compound & space group & case & theory & remark & ΔE_f [eV/atom] & measured \\
\hline
hexagonal Ba-Sn compound BaSn5 & P6/mmm, No. 191 & - & DFT (PBEsol) & - & -0.4 & - \\
triclinic Zn12SeSTe10 & P1, No. 1 & - & DFT (PBEsol) & - & -0.4 & - \\
orthorhombic TiVGe2Si2 & F222, No. 22 & - & DFT (PBEsol) & - & -0.5 & - \\
KAg3Se2 & C2/m & - & DFT (PBE) & - & -0.4 & - \\
monoclinic titanium molybdenum tungsten germanide TiMoW2Ge8 & Pm, No. 6 & - & DFT (PBEsol) & - & -0.2 & - \\
CaZn3Cu2 & Cmmm & - & MACE-MPA-0 (machine-learned potential) & - & -0.2 & - \\
monoclinic calcium triphosphide (CaP3) & C2/m, No. 12 & - & DFT (PBEsol) & - & -0.7 & - \\
monoclinic magnesium zinc chloride MgZnCl4 & C2/m, No. 12 & 2D sheet, 1 layer & PET-OMAD-S+D3(BJ) (machine-learned potential) & - & -1.5 & - \\
In3Al2GaP3As3 & P31m & - & DFT (PBE) & - & -0.3 & - \\
orthorhombic aluminum gallium arsenide AlGa2As3 & Cmc21, No. 36 & - & PET-MAD-S 1.6+D3(BJ) (machine-learned potential) & - & -0.5 & - \\
Zn4Cd4S4Se3Te & Pm & - & r2SCAN+D4 & - & -0.8 & - \\
tetragonal K2BrI & P4/mmm, No. 123 & - & WC & - & -1.8 & - \\
trigonal scandium aluminum selenide ScAlSe3 & P3m1, No. 156 & 2D sheet, 1 layer & rev-vdW-DF2 & - & -1.2 & - \\
orthorhombic yttrium tantalum oxide Y3TaO7 & Cmcm, No. 63 & - & DFT (r2SCAN) & - & -3.7 & - \\
cubic Ga4SbP3 & P-43m, No. 215 & - & PET-OMat-S (machine-learned potential) & - & -0.3 & - \\
tetragonal strontium titanium tin oxide Sr2TiSnO6 & P4/mmm, No. 123 & - & DFT (PBE) & - & -2.7 & - \\
tetragonal Lu2Si4TaNbO16 & P-4m2, No. 115 & - & DFT (PBEsol) & - & -3.1 & - \\
tetragonal CsRbBrI & I4/mmm, No. 139 & - & PET-OMat-S (machine-learned potential) & - & -1.7 & - \\
monoclinic Ta3NbV2AsP5 & Cm, No. 8 & - & DFT (PBEsol) & - & -0.9 & - \\
trigonal tantalum niobium carbide TaNbC & P3m1, No. 156 & - & PET-MAD-S 1.6 (machine-learned potential) & - & -0.7 & - \\
Sc4MgZnS8 & F-43m & - & PET-OMAD-S (machine-learned potential) & - & -1.7 & - \\
tetragonal Mg-Hg compound MgHg2 & I4/mmm, No. 139 & - & DFT (PBEsol) & doubtful: it includes the strain energy of another functional's geometry & -0.2 & formation enthalpy -60.5 kJ/mol (298 K, Knudsen effusion mass spectrometry) \\
Ge2BiSbTe2Se3 & Cm & - & DFT (PBEsol) & doubtful: it includes the strain energy of another functional's geometry & -0.2 & - \\
hexagonal SiGe & P-6m2, No. 187 & - & DFT (PBE) & doubtful: it includes the strain energy of another functional's geometry & 0.0 & - \\